Computed values

[PBEsol] Co2Al13Sn [Amm2] (remark: doubtful: it includes the strain energy of another functional's geometry): enthalpy of formation = 0.03 eV per atom
[SCAN] AuCoCu2Sn4 [P2/m, monoclinic] (remark: doubtful: it includes the strain energy of another functional's geometry): enthalpy of formation = -0.06 eV per atom
[LDA] Pt3Th [Pm-3m, cubic]: enthalpy of formation = -1.07 eV per atom
[PBEsol] double perovskite Ba2MoNiO6 [Fm-3m, cubic]: enthalpy of formation = -2.29 eV per atom
[PET-OMat-S (machine-learned potential)] CaC2 [P-1], started as P-1 (form 1): enthalpy of formation = -0.08 eV per atom; vs observed: CaC2 (C11, I4/mmm): formation enthalpy = -59.8 kJ/mol, or -0.207 eV/atom (298 K)
[PBE] AsPS6V2 [Cm, monoclinic] (remark: doubtful: it includes the strain energy of another functional's geometry): enthalpy of formation = -0.52 eV per atom
[MACE-MPA-0 (machine-learned potential)] BiGe2S8Sb3 [C222, orthorhombic]: enthalpy of formation = -0.16 eV per atom
[PBE] BiSSb3Se3Te2 [Cm, monoclinic] (remark: doubtful: it includes the strain energy of another functional's geometry): enthalpy of formation = -0.16 eV per atom
[PBE] CN2V6 [P312, trigonal] (remark: doubtful: it includes the strain energy of another functional's geometry): enthalpy of formation = -0.84 eV per atom
[PBE] N4Ta3V3 [P4mm, tetragonal]: enthalpy of formation = -0.92 eV per atom
[MACE-MPA-0 (machine-learned potential)] AgLiNbO6Ta [R3, rhombohedral]: enthalpy of formation = -2.39 eV per atom
[PET-MAD-S 1.6 (machine-learned potential)] In2AlNAs2 [Imm2]: enthalpy of formation = -0.29 eV per atom
[PBE] GeO8SiSn2 [Immm, orthorhombic]: enthalpy of formation = -1.79 eV per atom
[PET-MAD-S 1.6 (machine-learned potential)] CrB-type GeY: enthalpy of formation = -0.99 eV per atom
[LDA] AsB2In2N3 [P-6m2, hexagonal]: enthalpy of formation = 0.48 eV per atom
[r2SCAN] FeMnPt6 [Fm-3m, cubic] (remark: not the ground state; doubtful: it includes the strain energy of another functional's geometry): enthalpy of formation = -0.40 eV per atom
[PBE] CTaW [P3m1, trigonal]: enthalpy of formation = -0.38 eV per atom
[vdW-DF-cx] MoN3Ti2 [Immm, orthorhombic] (remark: doubtful: it includes the strain energy of another functional's geometry): enthalpy of formation = -1.47 eV per atom
[PBEsol] BaNi4PbSi2 [P-6m2, hexagonal]: enthalpy of formation = -0.30 eV per atom
[PBEsol] O3PbTi [Amm2, orthorhombic]: enthalpy of formation = -2.41 eV per atom; vs observed: O3PbTi (tetragonal, P4mm): formation enthalpy = -1145.2 kJ/mol (298 K)
[PBEsol] Nb2TaPdSi4 [Pm]: enthalpy of formation = -0.45 eV per atom
[LDA] MgSeO4 [Cmcm] (remark: doubtful: it includes the strain energy of another functional's geometry): enthalpy of formation = -1.69 eV per atom; vs observed: MgSeO4 (phase not stated): formation enthalpy = -968.51 kJ/mol (298 K)
[SevenNet-l3i5 (machine-learned potential)] B2GaMn2 [Cmmm, orthorhombic]: enthalpy of formation = -0.40 eV per atom
[PET-OMat-S (machine-learned potential)] Au2NaNi2P4 [P-3m1, trigonal]: enthalpy of formation = -0.12 eV per atom
[PBE+D3(BJ)] AlAsGaSb [R3m, rhombohedral]: enthalpy of formation = -0.19 eV per atom
[PBE+U] Cr4GeO8 [C2/m]: enthalpy of formation = -2.08 eV per atom
[PBEsol] Ba2SnRuO6 [Fm-3m]: enthalpy of formation = -2.02 eV per atom
[PBEsol] Ca2PbBr6 [P-3m1] (remark: doubtful: it includes the strain energy of another functional's geometry): enthalpy of formation = -1.75 eV per atom
[PBE] ZrTiS4 [P3m1] (remark: doubtful: it includes the strain energy of another functional's geometry): enthalpy of formation = -1.43 eV per atom
[r2SCAN] ScGa2AlO6 [R-3], R-3 order with 100% unlike pairs (remark: doubtful: it includes the strain energy of another functional's geometry): enthalpy of formation = -2.75 eV per atom
[PBE] Al2CoPt [P4/mmm, tetragonal]: enthalpy of formation = -0.77 eV per atom
[PBE] BiHf2KSe6 [P4/mmm, tetragonal]: enthalpy of formation = -0.81 eV per atom